DFT results

## gas-phase reaction HfCl3(OMe) → HfCl2(OMe) + Cl
PBE0-D3(BJ) results
Hf-Cl bond distance to the departing ligand in the reactant complex: 2.326 Å
total Wiberg-Mayer bond order to the leaving ligand: 1.00
relaxed force constant of the bond that breaks: 244 N/m
Bader charge of the leaving ligand in the reactant: -0.64 e
ΔE_elec for dissociation into unrelaxed fragments: 536 kJ mol⁻¹